Simulation summary

BaSn2Te3 (space group P-3m1) was studied in PET-OMAD-S (machine-learned potential), where its lowest zone-center optical phonon frequency (negative if imaginary) equals 39.57 1/cm.
Within DD-RSH-CAM, trigonal AlPGeS (space group No. 156) is found to have a calculated VBM–CBM gap of 1.93 eV.
cubic NiAgGaAl (space group No. 216) (on the lattice of NiCuGaAl) was studied in r2SCAN meta-GGA, where its average nearest-neighbor distance equals 2.520 Å and its mean distance d_avg of the 8 nearest atoms from the Ag site equals 2.520 Å.
Within DFT (PBEsol), TiP-type ZrP is found to have a ρ_ab (phonon-limited, 300 K) of 21.52 μΩ-cm, an e-ph resistivity at 300 K (I ∥ c) of 32.98 μΩ-cm, an electron-phonon coupling parameter of 0.210 and a conduction-electron mean free path at 300 K of 11.49 nm.
monoclinic Pb6S3Se2Te (space group No. 12) was studied in r2SCAN meta-GGA (remark: doubtful), where its CBM effective mass equals 0.17 mₑ.
Within HSE06 hybrid DFT, tetragonal MnInAl2 (space group No. 139) is found to have an electronic DOS in a window of about ±0.2 eV centered on the Fermi energy of 0.398 states/eV per atom, a spin polarisation of the electronic states near the Fermi level of -22.68 %, a G_VRH of 29.53 GPa, a Hill-averaged Young's modulus of 76.74 GPa, a C11 of 117.1 GPa and a C12 of 45.48 GPa.
Within DFT (PBEsol), monoclinic YAgPb2S4 (space group No. 10) is found to have a cell volume per atom of 23.0 A^3/atom.
Within HSE06 hybrid DFT, triclinic LiCuGa2SeS3 (space group No. 1) is found to have a highest Γ-point phonon frequency of the simulation cell of 389.7 1/cm and a formation energy referenced to the I-4 phases of LiCuGa2Se4 and LiCuGa2S4 of 4.293 meV atom⁻¹.
Within vdW-DF2, monoclinic CsTlIn2Cl4 (space group No. 10) is found to have a formation energy from the elements of -1.64 eV atom⁻¹.
Within r2SCAN meta-GGA, Ru2AuAl3 (space group Cmmm) is found to have a formation energy from the elements of -0.71 eV atom⁻¹.
Within r2SCAN meta-GGA, rhombohedral BaSb2B2O7 (space group No. 155) is found to have a formation energy from the elements of -2.27 eV atom⁻¹.
Within HSE06+D3, triclinic HHgCl3 (space group No. 2) (at 3 GPa) is found to have a calculated VBM–CBM gap of 3.96 eV.
orthorhombic Ti3C (space group No. 71) was studied in MACE-MPA-0 (machine-learned potential), where its lowest zone-center optical phonon frequency (negative if imaginary) equals 136.5 1/cm.
cubic ordered TiPtSi0.25Ge0.75 (space group No. 215) was studied in r2SCAN meta-GGA, where its density ρ equals 9.698 g/cc, its average nearest-neighbor distance equals 2.555 Å, its cell parameter a equals 5.930 Å, its average distance from Ge to its 4 nearest neighbors equals 2.581 Å and its average distance from Si to its 4 nearest neighbors equals 2.529 Å.
Rb3YI6 (space group R-3) was studied in LAK, where its cell volume per atom equals 51.1 A^3/atom.
Within r2SCAN meta-GGA, cubic NbRhPb (space group No. 216) is found to have a cell volume per atom of 20.3 A^3/atom.
AgAuS2 (space group C2/m) was studied in HSE06 hybrid DFT, where its calculated VBM–CBM gap equals 0.59 eV.
monoclinic IrSnSe4 (space group No. 12) was studied in DFT-LDA, where its electronic DOS in a window of about ±0.2 eV centered on the Fermi energy equals 0.648 states/eV per atom.
SrCaHf2O6 (space group Imm2) was studied in HSE06+BSE, where its binding energy of the lowest Q = 0 exciton equals 0.527 eV and its real part of the complex refractive index at 589 nm with excitonic effects equals 2.041.
Within r2SCAN meta-GGA, zincblende CdSe (-2.4% uniaxial strain along [111]) is found to have an average lattice thermal conductivity at 300 K of 8.191 W m-1 K-1, a phonon thermal conductivity perpendicular to the c-axis at 300 K of 8.284 W m-1 K-1, a c-axis κ_lat at 300 K of 8.006 W m-1 K-1 and a mean κ_lat of the monoisotopic crystal at T = 300 K of 8.497 W m-1 K-1. When unstrained CdSe (P63mc) is measured, the thermal conductivity is 9 W/(m K) (300 K, approximate). When unstrained CdSe (hexagonal, point group 6mm, P63mc) is measured, the thermal conductivity is 6.2 W/(m K) (single crystal, in the basal plane, 293 K) and the thermal conductivity is 6.9 W/(m K) (single crystal, along c, 293 K).
cubic TiNi2Pb (space group No. 225) was studied in DFT-LDA, where its electronic DOS in a window of about ±0.2 eV centered on the Fermi energy equals 0.635 states/eV per atom, its average band velocity magnitude at E_F equals 3.178 10⁵ m/s, its G_VRH equals 27.33 GPa, its Hill-averaged Young's modulus equals 78.08 GPa, its C11 equals 196.2 GPa and its C12 equals 174.8 GPa.
tetragonal ordered AuGa0.5Al0.5Se2 (space group No. 121) was studied in PBEsol+D3(BJ), where its calculated VBM–CBM gap equals 0.00 eV.
Li3Sb (space group Fm-3m) (+1.2% shear strain between [110] and [001]) was studied in AM05, where its lowest zone-center optical phonon frequency (negative if imaginary) equals 185.1 1/cm.
Within HISS, orthorhombic ordered Mg0.75Hg0.25S (space group No. 65) (+3.6% shear strain between [100] and [010]) (remark: without LO-TO splitting) is found to have a highest phonon wavenumber at q = 0 (without LO–TO splitting) of 327 1/cm.
Within r2SCAN meta-GGA, orthorhombic Hf2N2Se (space group No. 71) (remark: doubtful) is found to have a CBM effective mass of 0.45 mₑ.
tetragonal Sc3RuLiAg (space group No. 139) was studied in DFT (PBEsol), where its v_L (polycrystal) equals 4.936 km s⁻¹, its polycrystalline shear wave velocity equals 2.661 km s⁻¹ and its Debye temperature (elastic) equals 336.0 K.
monoclinic ScBiO3 (space group No. 9) (+1.5% biaxial strain in the (100) plane) was studied in DFT (PBEsol), where its longest center-to-vertex distance in the Bi coordination polyhedron equals 2.489 Å and its strain perpendicular to the (100) plane equals -0.897 %.
Within HSE06 hybrid DFT, Ir4Sb4TeSe3 (space group R3) (remark: without LO-TO splitting) is found to have a highest phonon wavenumber at q = 0 (without LO–TO splitting) of 241 1/cm.
monoclinic AsSI (space group No. 12) (on the lattice of SbSI) was studied in r2SCAN+D3(BJ), where its calculated direct band gap equals 1.468 eV.
Within DFT (PBEsol), hexagonal SiO2 (space group No. 182) (+0.8% uniaxial strain along [0001]) is found to have an E_strain of 0.680 meV atom⁻¹ and a uniaxial normal stress (compression negative) of 1.724 GPa.
Ta4Nb3V (space group P4/mmm) was studied in PET-OMat-S (machine-learned potential), where its compression modulus equals 177 GPa.
cubic La6Al2NO (space group No. 225) was studied in DFT (PBEsol), where its cell volume per atom equals 24.9 A^3/atom.